First-principles data

crystal & system & theory & Ag-F distance (center to ligand) [Å] & F-Ag-F angle [degrees] \\
\hline
gaseous AgF2 & name: silver difluoride & ωB97X-D3(BJ) & 1.906 & 180 \\